Simulation summary

Cd₅CuZnSTe₆ (P1), middle pair / r2SCAN / calculated widest gap near the Fermi level: 0.960 eV / calculated gap between filled and empty levels: 0.000 eV